{"compound": "Ca–Pd pair (neutral atoms, isolated)", "system": "lowest electronic state found, head-on collision, vs. center-of-mass energy", "method": "scalar-relativistic r2SCAN", "remark": "not checked against measurements", "closest-approach distance at 1 eV [Å]": 1.705, "closest-approach distance at 3 eV [Å]": 1.629, "closest-approach distance at 10 eV [Å]": 1.474, "closest-approach distance at 30 eV [Å]": 1.278, "closest-approach distance at 100 eV [Å]": 1.027, "closest-approach distance at 300 eV [Å]": 0.806}
{"compound": "reaction CuCl* + Al* → AlCl* + Cu* on Cu(111)", "method": "rev-vdW-DF2", "remark": "this method puts whole depositions too far uphill", "ΔE_rxn (species adsorbed separately) [eV]": -0.81}
{"compound": "hydrolytic scission of the Si–C bond of SiF3–CH3, a molecular model of low-k organosilicate glass, promoted by ethylenediamine (EDA) in water", "system": "microsolvated by 3 extra waters, 1 mol/L etchant, associative route", "method": "ωB97M-V/SMD//B3LYP-D4", "remark": "this method missed its lab check", "ΔE_el(separated reactants → product complex) [kJ/mol]": -182.9}
{"compound": "amorphous In-Ga-Zn-O (In:Ga:Zn = 5:1:6)", "system": "O atom (bonded to 3 In and 1 Zn; 3.32 Å from the defect) at an O vacancy (charge +2; the missing O was bonded to 2 In and 1 Zn; nearest metals Zn at 2.1 Å, In at 2.4 Å, In at 2.4 Å, Zn at 3.0 Å and In at 3.3 Å)", "method": "r2SCAN", "remark": "such values missed their lab check; a learned potential made the glass; includes a lasting rearrangement of the glass", "C_Q (e²qQ/h) of ¹⁷O [MHz]": 1.87, "EFG tensor asymmetry": 0.85}
{"compound": "reaction Sc(MeCp)3(g) + 3 AlH3(N(CH3)3)(g) → Al3Sc(s) + 3 cyclo[C(CH2)CHCHCHCH](g) + 3 N(CH3)3(g) + 6 H2(g)", "method": "ωB97M-V with measured sublimation enthalpies and rev-vdW-DF2's formation energy of the solid", "remark": "this method missed its lab check", "reaction enthalpy at 298 K [eV]": 5.87}
{"compound": "clean W(110) surface", "system": "reaction Hf(OtBu)4 → C16H35HfO4* + H* (by C-H scission; Hf(OtBu)4 = tetrakis(tert-butoxo)hafnium) at a full inhibitor layer of ethanol (bound by EtOH → C2H5O* + ½ H2; 6.7 per nm²), 1.48 nm² of surface per supercell", "method": "rev-vdW-DF2//r2SCAN+rVV10", "remark": "not checked against measurements; an unconfirmed saddle", "apparent activation energy relative to the separated reactants [eV]": 2.21, "E_TS − E_IS, with the adsorbed state as initial state (IS) [eV]": 2.90, "shift of the transition-state energy by the inhibitor, inhibited less uninhibited surface, each at its best site [eV]": 4.43}
{"compound": "MoF on Si-terminated tetragonal MoSi2(112)", "method": "rev-vdW-DF2", "remark": "some starts fell apart, so it may be short-lived", "net adsorbate charge (Bader partitioning of the electron density) [e]": 0.04, "change in work function due to adsorption of one adsorbate per 1.24 nm² [eV]": 0.37, "highest harmonic vibrational frequency of the adsorbate [cm-1]": 609}
{"compound": "zinc-blende SiGe", "system": "pair made of a H interstitial and Si-site P, an ordered alloy, charge 0, atom: Ge with 3 Si at 2.42 Å and 1 P at 2.73 Å, 2.7 Å from the defect", "method": "PBEsol ΔSCF on r2SCAN geometries", "remark": "such values missed their lab check; one k-point can split like atoms by about 0.3 eV", "Ge 2p binding energy shift with respect to the pristine bulk [eV]": -0.50}
{"compound": "F atom elimination from ZrF4(AsH3) upon gas-phase electron capture to leave the ZrF3(AsH3)⁻ anion", "method": "r2SCAN-D4//ωB97X-D3(BJ)", "remark": "not checked against measurements", "thermodynamic threshold energy at 0 K [eV]": 5.99}
{"compound": "Mg–Tl pair (neutral atoms, isolated)", "system": "lowest potential curve found, separated-atom asymptote set to zero", "method": "scalar-relativistic PBE0", "remark": "not checked against measurements; lacks spin-orbit coupling, which matters here", "V(r = 0.9 Å) [eV]": 198.5, "V(r = 1 Å) [eV]": 127.7, "V(r = 1.1 Å) [eV]": 82.63, "V(r = 1.2 Å) [eV]": 54.44, "V(r = 1.3 Å) [eV]": 36.59, "V(r = 1.4 Å) [eV]": 25.05}
{"compound": "wurtzite AlN alloyed with Zn and Hf at 16.7% and 16.7% of the cation sites, respectively", "system": "(0001)-oriented film at +2% biaxial strain, single Al32Zn8Hf8N48 special quasirandom structure", "method": "r2SCAN", "remark": "not checked against measurements", "v_L along c at constant D [km/s]": 7.27}
{"compound": "reaction 2 MoOF4(g) + 6 HI(g) → Mo(s) + MoO2F2(g) + 3 I2(g) + 6 HF(g)", "method": "optB88-vdW//rev-vdW-DF2", "remark": "this method missed its lab check, putting depositions too far uphill", "electronic reaction energy ΔE_r [eV]": 2.38, "Gibbs reaction energy at 200 °C, all gases at 1 bar each [eV]": 1.58, "Gibbs reaction energy at 300 °C, all gases at 1 bar each [eV]": 1.32, "Gibbs reaction energy at 400 °C, all gases at 1 bar each [eV]": 1.06}
{"compound": "O vacancy in the interface region of SiO2 on Si(001), model 2", "system": "at a depth of 5.2 Å in amorphous SiO2 from interface 1, 2-fold coordinated by Si", "method": "r2SCAN", "remark": "one site in one model; shallow levels aren't counted", "most stable charge state over the full Si bandgap [e]": 0.00}
{"compound": "Ir/1H-MoS2 free-standing monolayer with two adjacent top-face S monovacancies (one Ir atom)", "system": "landing site when arriving from above", "method": "r2SCAN+rVV10", "q_Bader(Ir) [e]": -0.27, "local magnetic moment on the Ir atom from Hirshfeld partitioning [μB]": 0.69, "net spin moment [μB]": 1, "minimum Ir–Mo separation [Å]": 2.44, "minimum Ir–S separation [Å]": 2.55}
{"compound": "gas-phase reaction ZrBr4 + H2O → ZrBr3(OH) + HBr", "method": "PBE0-D3(BJ)", "modulus of the imaginary harmonic frequency of the transition structure [cm-1]": 408, "transition-state O-H bond length (bond being broken) [Å]": 1.437, "transition-state Zr-Br bond length (bond being broken) [Å]": 3.018, "interatomic distance between bromine and hydrogen in the transition state, for the bond that forms [Å]": 1.540, "interatomic distance between zirconium and oxygen in the transition state, for the bond that forms [Å]": 2.006}
{"compound": "otherwise clean Si(001)-2×1, with one Sb atom just under the site", "system": "reaction Cl* + H* → HCl(g) (recombinative desorption) at the two atoms of one dimer (Si-Cl and Si-H), 2.36 nm² cell", "method": "r2SCAN+rVV10", "remark": "not checked against measurements", "reaction energy including product desorption [eV]": 2.96}